Simulation summary

Q: What does PBEsol give for a (11$\bar{2}$0)-oriented NbSi$_2$C$_3$ surface (P3m1) (7.9 Å film)?
A: The surface energy σ is 2.17 J/m^2.

Task: estimate the PBE+D3(BJ) result for a sheet of Ta3Br8 (P-3m1) (2 layers).
Answer: average nearest-neighbour interatomic distance 2.627 Å, thickness between the outermost atoms 10.67 Å and average interlayer spacing 6.560 Å

Q: What does PBEsol give for a (11$\bar{2}$0)-oriented rhombohedral nickel monoselenide surface (4.9 Å film)?
A: The surface energy σ is 0.74 J/m^2.

Q: What does PBEsol give for ZnSiBi2 (I-42d)?
A: The volume per atom is 30.1 Å^3/atom.

Task: estimate the LDA result for a (110)-oriented zinc-blende ZnTe surface (12.7 Å film).
Answer: surface energy σ 0.44 J/m^2
In the lab, the (110) surface of ZnTe (F-43m) shows a surface energy of 0.56 J/m² ((110) face, fracture energy, fracture experiments).

Task: estimate the PBE result for ordered Ga$_{0.8}$Al$_{0.2}$P (I$\bar{4}$).
Answer: transverse sound velocity v$_t$ of the polycrystalline aggregate 3.705 km s⁻¹ and elastic Debye temperature θ$_D$ 444.1 K

Q: What does revTPSS give for TaWTe$_4$ (tantalum tungsten telluride) (P$\bar{6}$m2) (remark: doubtful: the average over energy may be far from the value at the Fermi level itself, and can even change the other way)?
A: The density of states N(E) averaged over approximately E$_F$ ± 0.4 eV is 0.438 states/eV per atom.

Q: What does SevenNet-0 (machine-learned potential) give for Ba4Zr2SnPbO12 (I4/mmm)?
A: The volume per atom is 15.5 Å^3/atom.

Task: estimate the MACE-MPA-0 (machine-learned potential) result for the (100) surface of InAlO$_3$ (indium aluminum oxide) (C2/m) (18.9 Å film).
Answer: surface energy σ 0.41 J/m^2

Task: estimate the LDA result for TiMoSi$_4$ (titanium molybdenum silicide) (F222).
Answer: density of states N(E) averaged over approximately E$_F$ ± 0.4 eV 0.378 states/eV per atom

Q: What does PBE give for the (010) surface of ZrTiSi2 (Pmc21) (15.4 Å film)?
A: The E$_{vac}$ − E$_F$ is 3.81 eV.

Q: What does r2SCAN give for a nitrogen-on-oxygen substitution (site 4 of 4) in ordered Mg$_{0.25}$Zn$_{0.75}$O (Pm) (25% N) (remark: doubtful: the moment doesn't fit the electron count, so bands are partly filled on this k-mesh)?
A: The total magnetization of the cell is 0.714 μB and the largest local spin magnetic moment μ$_{spin}$ is 0.333 μB.

Q: What does r2SCAN give for an arsenic-on-sulfur substitution in K$_2$MnS$_2$ (potassium manganese sulfide) (Ibam) (12.5% As) (remark: not the ground state)?
A: The unit-cell edge length a is 6.902 Å, the cell length b is 12.77 Å, the cell parameter along the c axis is 6.295 Å, the average distance from the dopant site to its 2 nearest neighbors is 2.480 Å and the ΔV$_{atom}$/V$_{atom}$ is 1.598 %.

Task: estimate the PBEsol result for the neutral lithium vacancy in LiRh intermetallic (P$\bar{6}$m2) (36-atom cell).
Answer: average displacement of first-nearest-neighbor atoms away from the defect site -0.047 Å and maximum host-atom displacement 0.100 Å

Q: What does PBEsol give for ordered Al$_{0.5}$In$_{0.5}$P$_{0.5}$As$_{0.5}$ (Cm)?
A: The highest zone-center phonon frequency of the computed cell is 414.0 cm-1.

Task: estimate the PBE result for a sheet of ZrSn2Se3S3 (remark: doubtful).
Answer: IP 6.18 eV